{"compound": "rearranged form of bare C54-TiSi2(001), after adsorbing 15.3 H per nm²", "system": "in-plane supercell area: 1.57 nm2", "method": "r2SCAN+rVV10", "remark": "a rebuilt layer, which a real surface needn't reach", "pre-modification mean Bader charge of surface Ti that becomes bonded to 3 added H [e]": 1.25, "mean net atomic charge (Bader) after modification, surface Ti with 3 added H neighbors [e]": 1.28, "mean bond distance ⟨r⟩ before surface treatment for the surviving backbonds to Si and Ti of a surface Ti atom to which the treatment attaches 3 H [Å]": 2.633, "mean back-bond length after the modification step for surface titanium bearing 3 added H (intact bonds to silicon and titanium only) [Å]": 2.619}
{"compound": "the reaction cyclo[C(CH2CH3)CH2CH2CH2CH]* → cyclo[C(CH2CH3)CH2CH2CHCH]* + H* on Ir(111)", "method": "rev-vdW-DF2", "remark": "this method missed its lab check", "intrinsic activation energy of the surface step, from the adsorbed reactant [eV]": 0.42, "transition-state energy relative to the gas-phase reactant [eV]": -1.07}